Computed values

Formula, Case, Theory, Remark, Result
amorphous oxide with a metal composition of In:Ga:Zn = 1:3:6, "O atom (bonded to 1 In, 1 Ga and 1 Zn; 2.75 Å from the defect) at an O vacancy holding two H (charge +2; as one H on metal and a hydroxyl; the missing O was bonded to 1 In, 1 Ga and 2 Zn; nearest metals Ga at 1.9 Å, Zn at 2.0 Å, Zn at 2.2 Å, In at 3.1 Å and Ga at 3.5 Å)", r2SCAN, "not checked against measurements; a learned potential made the glass; without the cell's charged background, about 0.2 eV higher per unit of positive charge; with the core hole its sign may differ", "O 1s binding energy shift in the initial-state approximation, relative to the O mean in the pristine film 0.12 eV; O 1s binding energy shift in the initial-state approximation, relative to the same atom without the defect 0.13 eV"
interstitial O in amorphous In-Ga oxide (In:Ga = 2:1), "at a site where it rests at charge 0 as a peroxide ion, with O bonded to Ga at 2.02 Å, Ga at 2.02 Å, In at 2.30 Å, and O bonded to In at 2.20 Å, In at 2.21 Å", HSE06, "a learned potential made the glass; not checked against measurements, and a related check on crystals missed; a single hole may be bound too weakly; one site in one model", effective correlation energy U -0.89 eV
the gas-phase ion-pair formation e⁻ + WF2Cl → WFCl⁺ + F⁻ + e⁻, -, CCSD(T)//ωB97X-D3(BJ), not checked against measurements, thermochemical threshold Eth(0 K) 10.39 eV
PH3 adsorbate on hydroxylated rutile SnO2(110) with surface densities of 4.7 nm⁻² terminal OH and 4.7 nm⁻² bridging OH, "coverage 0.78 per nm², intact", RPBE-D3//r2SCAN+rVV10, not checked against measurements; depends on the slab's thickness, "adsorption energy, negative when adsorption is favourable -0.26 eV"
[Fe(NH3)(OH)(H2O)3]⁺ in aqueous solution, "trigonal bipyramidal, quintet", B3LYP-D4/C-PCM with 12 explicit outer waters, -, average Fe–N distance for coordinated ammonia 2.140 angstrom; mean Fe–O(hydroxido) bond length 1.966 angstrom; mean Fe–O(H2O) bond length 2.181 angstrom; total number of HBs donated to the outer solvating waters 7; number of H-bonds accepted from outer-shell waters 4
elementary step SiClI* → SiI* + Cl* on the Si-terminated (210) surface of TiSi (cell with b < c < a), -, r2SCAN+rVV10//rev-vdW-DF2, not checked against measurements, reaction energy with each species adsorbed separately 0.06 eV
MoOCl adsorbed on Mo/N-terminated β-Mo2N(001), -, RPBE//rev-vdW-DF2, the same calculation in rev-vdW-DF2 missed its lab check, "surface binding energy of the adsorbate, Eb (negative if bound) -4.45 eV; formation energy referenced to solid Mo and gas-phase HCl, H2O and H2 -1.71 eV"
initially unpassivated AlN(10-10) with hydrogen adsorbed to an areal density of 13.0 atoms/nm², 0.93 nm² cell, HSE06//r2SCAN+rVV10, -, ΔE_vac vs. the unmodified surface (referenced to the potential deep in the slab) 1.19 eV
surface reaction H2(ad) → 2 H(ad) on Ir(111) with coadsorbed CH2CHCH2 (1.9 nm⁻²), 1.03 nm² cell, harmonic transition-state theory on RPBE//rev-vdW-DF2, the saddle is mainly another motion than the bond's breaking, "base-10 logarithm of the forward reaction rate constant in s⁻¹ at 200 °C 9.0; base-10 logarithm of the forward reaction rate constant in s⁻¹ at 300 °C 9.5; base-10 logarithm of the forward reaction rate constant in s⁻¹ at 400 °C 9.8; log10 of the reverse reaction rate per site in s⁻¹ at unit coverages and 300 °C 5.8; log₁₀ of the reaction probability per gas-surface collision at 300 °C, without blocking by the layer -3.7"
unsupported (011) nanosheet comprising 8 cationic layers of orthorhombic Pca21-ZrO2, "polar axis c, at -3% biaxial strain, with 1 × (OH⁻ added on the positive face and H⁺ added on the negative face) per 36 Å² cell", r2SCAN+rVV10, not checked against measurements; it may have no barrier to the lower form; sensitive to the arrangement of H; only metastable, vacuum level difference between the polar faces (positive minus negative) 1.02 eV
"aqueous conversion of [Ti(C2H3O3)(OH)3(H2O)] (distorted octahedral, singlet, ligand bound by 1 alcohol OH and 1 carboxyl O, protonated at coordinated alcohol O) to [Ti(C2H2O3)(OH)2(H2O)] (trigonal bipyramidal, singlet, ligand bound by 1 alcohol O and 1 carboxyl O)", "balanced by liquid water; ligand, in any protonation state: glycolate", LC-ωPBE-D3(BJ)/SMD//B3LYP-D4 with no outer waters, not checked against measurements, standard Gibbs energy difference (products − reactants) at 25 °C 0.0 kJ/mol
"tetragonal (P42/nmc) HfO2 with Si on 6.25% of the cation sites, the dopants occupying adjacent cation planes in turn, normal to the c axis of the polar phase", "stress-free, Hf30Si2O64 cell", r2SCAN+rVV10, "not checked against measurements; the tetragonal cell is distorted, and is tetragonal only on average; the cell is held, and may deform if free", mean optical dielectric constant 4.64
"W (110), bare", "reaction [C3H7O]* + HfCp(NMe2)3 → NMe2* + [C3H7O]Hf(C5H5)(NMe2)2 (HfCp(NMe2)3 = (cyclopentadienyl)tris(dimethylamido)hafnium) at a full inhibitor layer of isopropanol (bound by iPrOH → C3H7O* + ½ H2; 4.0 per nm²), less one molecule per cell,, 1.48 nm² cell, gas at 10 Pa", transition-state theory on r2SCAN+rVV10, "not checked against measurements; from a constrained structure, not a true saddle; the top may be a constrained point on the way into the layer; with estimated vibrations", "log10 of net reaction events per site per second at 150 °C, disregarding competing reactions -8.9; log10 of net reaction events per site per second at 250 °C, disregarding competing reactions -8.5; log10 of net reaction events per site per second at 350 °C, disregarding competing reactions -8.3"
a-TiO2 (4.1 OH/nm²), "bis(ethylcyclopentadienyl)ruthenium adsorbed on a full inhibitor layer of 3-hexyne (bound by hexyne + H* → C6H11*; 2.7 per nm²), 1.46 nm² cell, gas at 10 Pa", transition-state theory on r2SCAN+rVV10, not checked against measurements; one patch of a glass that a learned potential made; with estimated vibrations, "log10 θeq of the intact molecule at 250 °C, neglecting reactions -8.6"
"substrate-free HfO2 film 8 cation layers thick, cut parallel to the (100) plane of the tetragonal P42/nmc crystal", "indexed on a 3.6 × 3.6 × 5.2 Å cell, with 3 × (O replaced by 2 F) on each face per 37 Å² cell", r2SCAN+rVV10, not checked against measurements; it may have no barrier to the lower form; only metastable, mean Bader charge of the cations in cation layer 1 from the higher-vacuum-level face 2.74 e; mean Bader charge of the cations in cation layer 2 from the higher-vacuum-level face 2.69 e; mean Bader charge of the cations in cation layer 3 from the higher-vacuum-level face 2.67 e; mean Bader charge of the cations in cation layer 4 from the higher-vacuum-level face 2.67 e; mean Bader charge of the cations in cation layer 5 from the higher-vacuum-level face 2.68 e; mean Bader charge of the cations in cation layer 6 from the higher-vacuum-level face 2.68 e
near-interface O vacancy in Al2O3/4H-SiC(0001), "0.8 Å into the amorphous Al2O3 from interface 1, the Si face, (0001), of 4H-SiC against Al2O3, total charge +1, reaction: H in the O vacancy → the vacancy + H on a nearby anion", HSE06, one path at one site in one model; not checked against measurements, energy barrier from the initial state to the transition state 2.58 eV
otherwise clean GaAs(001)-β2(2×4) surface, "reaction Ga(CH3)2* → GaCH3* + CH3(g) (desorption of a radical) at a surface As atom at the trench's edge, 2.55 nm² cell", r2SCAN+rVV10, -, length of the Ga-C bond before it breaks 1.95 Å
clean (111)-oriented platinum surface, "one impact of a neutral 14.3 eV Xe atom, incident at 45° from the normal, on a line that passes 1.31 Å from Pt at the top and 1.61 Å from Pt at the top, slab at 0 K, depths below the host's highest atom, negative above it", r2SCAN molecular dynamics, "one trajectory, not a mean", instantaneous slab kinetic energy (t = 1.3 fs) 0.00 eV; instantaneous slab kinetic energy (t = 16.5 fs) 0.00 eV; instantaneous slab kinetic energy (t = 30.6 fs) 0.00 eV; instantaneous slab kinetic energy (t = 44.7 fs) 0.00 eV; instantaneous slab kinetic energy (t = 59 fs) 0.01 eV; instantaneous slab kinetic energy (t = 73.9 fs) 0.12 eV
Mn segregated at the Σ9 (114)[1-10] symmetric tilt grain boundary in fcc Cu, one solute atom per 1.08 nm², r2SCAN, not checked against measurements, energy change on moving the solute from a substitutional site in bulk Cu to its most stable site on either fracture surface -0.23 eV
intermediate in the aqueous oxidation of the Si-Si bond of SiH2(OH)-SiH2CH3 (a cluster model of carbon-doped silicon) by H2O2, "3 further explicit waters, etchant at 1 mol/L, multistep oxidation; at this point: adduct", ωB97M-V/SMD//B3LYP-D4, -, WBI of the Si–Si bond to the leaving group 0.89; charge of the central Si in Knizia's intrinsic atomic orbital scheme 0.91 e; IAO charge on the leaving Si 0.54 e
SrTiO3-based perovskite alloy with 1 La on the Sr sublattice and 1 Al on the Ti sublattice per 4 formula units, "lowest arrangement found, (111) film at 0% biaxial strain, space group P1", r2SCAN+rVV10, not checked against measurements; for one orientation of the dopants, effective coordination number of La 11.0; maximum deviation of lanthanum from its ideal crystallographic position 0.09 angstrom; average length of the bonds to titanium 1.948 angstrom; minimum bond length around Ti 1.923 angstrom; effective coordination number of Ti 6; maximum deviation of titanium from its ideal crystallographic position 0.03 angstrom
a-Ga-Zn-O (cation ratio Ga:Zn = 1:2), "Ga atom (neighbours O at 1.84, 1.87 and 1.93 Å; H at 1.55 Å; nearest metal Zn at 3.15 Å; 1.55 Å from the defect) at an O vacancy holding one H (charge -1; as H on metal; the missing O was bonded to 2 Ga and 2 Zn; nearest metals Ga at 1.8 Å, Zn at 2.6 Å, Zn at 2.8 Å, Zn at 3.3 Å and Zn at 3.4 Å)", LAK on r2SCAN geometries, "such values missed their lab check; a learned potential made the glass; metals trap two of the electrons, and in HSE06 such forms are almost never as stable as charge +1; includes a lasting rearrangement of the glass", nuclear quadrupole coupling constant C_Q of ⁷¹Ga -27.9 MHz; EFG tensor asymmetry 0.42
single Cu adatom on the Ru(0001) surface whose outermost layer is one-quarter Ni, -, r2SCAN+rVV10, the program warned about an electronic state; the added element's arrangement is assumed, "shortest distance to an Ru atom at the transition state of the lowest-barrier hop 2.42 angstrom; Δz from the clean surface's topmost atom, at the saddle point of the hop with the lowest activation energy 1.94 angstrom; q_Bader(TS), lowest-barrier hop 0.06 e; abs(μ_spin) on the adatom (Hirshfeld, easiest-hop saddle) 0.00 Bohr magnetons"
interstitial nickel within the layer of free-standing single-layer 1T-PtSe2, -, rev-vdW-DF2, not checked against measurements, binding energy of the free neutral atom to the sheet (positive if bound) 2.64 eV